Cu₆Pd₅Co [Immm, orthorhombic]
functional: DFT (r2SCAN)
largest sphere-integrated spin magnetic moment: 1.97 μB

GdSb2 [Cmce]
functional: r2SCAN+rVV10
largest sphere-integrated spin magnetic moment: 7.10 μB
energy of the lowest competing magnetic order relative to the lowest altermagnetic order: -7.9 meV per magnetic atom

Mg₅AgO₆ [C2/m, monoclinic]
functional: DFT (r2SCAN)
largest sphere-integrated spin magnetic moment: 0.43 μB

Ga₉Fe₂Ca [P6/mmm, hexagonal]
functional: DFT (r2SCAN)
largest sphere-integrated spin magnetic moment: 1.20 μB

MnLa₂Ge₄ [Amm2, orthorhombic]
functional: DFT (r2SCAN)
largest sphere-integrated spin magnetic moment: 3.46 μB

Ti₄InSe₈ [F4̄3m, cubic]
functional: DFT (r2SCAN)
largest sphere-integrated spin magnetic moment: 0.58 μB
energy of the lowest competing magnetic order relative to the lowest altermagnetic order: -46 meV per magnetic atom

Fe₂YP₂ [I4/mmm, tetragonal]
functional: DFT (r2SCAN)
largest sphere-integrated spin magnetic moment: 1.01 μB

Rb2NbCl4F2 [C2/m]
functional: r2SCAN+rVV10
largest sphere-integrated spin magnetic moment: 0.41 μB

AmFrTe₄ [P4/nbm, tetragonal]
functional: r2SCAN+rVV10
largest sphere-integrated spin magnetic moment: 6.36 μB

Ru₂GdSiC [Cmcm, orthorhombic]
functional: DFT (r2SCAN)
largest sphere-integrated spin magnetic moment: 6.99 μB

K2Ag3Br8 [C2/m]
functional: r2SCAN+rVV10
largest sphere-integrated spin magnetic moment: 0.17 μB

VMn₂Sr₃O₉ [P2/c, monoclinic]
functional: r2SCAN+U
largest sphere-integrated spin magnetic moment: 2.98 μB

FeNb₄Ta₅ [P4/mmm, tetragonal]
functional: DFT (r2SCAN)
largest sphere-integrated spin magnetic moment: 1.95 μB

VNiAg₂Se₄ [P4̄2m, tetragonal]
functional: r2SCAN+rVV10
largest sphere-integrated spin magnetic moment: 0.81 μB

Ru₅FeTa₂B₂ [P4/mbm, tetragonal]
functional: DFT (r2SCAN)
largest sphere-integrated spin magnetic moment: 3.23 μB
average spin splitting in the highest 1 eV of occupied states: 0.019 eV
average spin splitting within 1 eV above the conduction band minimum: 0.018 eV
maximal spin polarization P of the charge current: 0.0 %
energy of the lowest competing magnetic order relative to the lowest altermagnetic order: 16 meV per magnetic atom

Au₂Pd₅Mo [I4/mmm, tetragonal]
functional: DFT (r2SCAN)
largest sphere-integrated spin magnetic moment: 0.88 μB

GaPtFeMn [Imm2, orthorhombic]
functional: DFT (r2SCAN)
largest sphere-integrated spin magnetic moment: 3.84 μB
energy of the lowest competing magnetic order relative to the lowest altermagnetic order: -1.7 meV per magnetic atom

FeSb₂F₁₂ [P1̄, triclinic]
functional: r2SCAN+U+rVV10
largest sphere-integrated spin magnetic moment: 3.50 μB

PtPdTi₂ [P4/mmm, tetragonal]
functional: DFT (r2SCAN)
largest sphere-integrated spin magnetic moment: 0.64 μB

SnV₄C₂S [P6̄m2, hexagonal]
functional: DFT (r2SCAN)
largest sphere-integrated spin magnetic moment: 0.65 μB

GaAuV [P4/nmm, tetragonal]
functional: DFT (r2SCAN)
largest sphere-integrated spin magnetic moment: 1.36 μB

MnMgSiO₅ [P1̄, triclinic]
functional: r2SCAN+U
largest sphere-integrated spin magnetic moment: 2.51 μB

BiMn₂Te [P6̄m2, hexagonal]
functional: DFT (r2SCAN)
largest sphere-integrated spin magnetic moment: 4.27 μB
energy of the lowest competing magnetic order relative to the lowest altermagnetic order: -119 meV per magnetic atom

HfPaNa₂Se₄ [P2/m, monoclinic]
functional: DFT (r2SCAN)
largest sphere-integrated spin magnetic moment: 1.20 μB